rev-vdW-DF2//r2SCAN+rVV10 predicts that the etch step *In + *PH2 + HCl(g) → *In-Cl + PH3(g) (HCl turning PH2 into PH3; once the site has reacted with 2 HCl) on bare InP(110) surface (1.47 nm^2 surface supercell) (remark: not checked against measurements; a higher saddle may lie on the way; the barrier may be largely the molecule's release from another site; the reference surface relaxed to a lower form) has an E(TS) − E(adsorbed state) of 0.63 eV, a transition-state energy vs. reactants at infinite separation of -0.01 eV and a reverse activation energy from the adsorbed products of 0.27 eV. LAK on r2SCAN geometries gives an In atom (bonded to 5 O; 3.14 Å from the defect) at an O vacancy holding one H (charge -1; as H on metal; the missing O was bonded to 2 Ga and 1 Zn; nearest metals Ga at 1.4 Å, Ga at 1.4 Å, Zn at 1.9 Å, Ga at 3.8 Å and In at 3.8 Å) in a-InGaZnO4 at a low density of 5.24 g/cm³ (remark: such values missed their lab check, which had only other elements; a learned potential made the glass; metals trap two of the electrons, and in HSE06 such forms are almost never as stable as charge +1) an indium-115 quadrupolar coupling C_Q of 167 MHz. r2SCAN+rVV10 gives a single Cu adatom on W(110) with Ni in a quarter of its top layer (remark: the added element's arrangement is assumed) a d_min(adatom–Ni) at the lowest-energy adsorption site of 2.33 angstrom, a zad − z_top(clean) at the lowest-energy site of 1.60 angstrom, a Bader charge at the most stable site of -0.22 e and an abs(ms) of the adatom from Hirshfeld partitioning, lowest-energy adsorption site of 0.00 Bohr magnetons. B2GP-PLYP-D3(BJ)//ωB97X-D3(BJ) predicts that the gas-phase dissociative electron attachment e⁻ + Hf(NH2)2(NMe2)2 → Hf(NH2)2(NMe2) + NMe2⁻ (remark: not checked against measurements) has a thermochemical threshold at 0 K of 3.68 eV.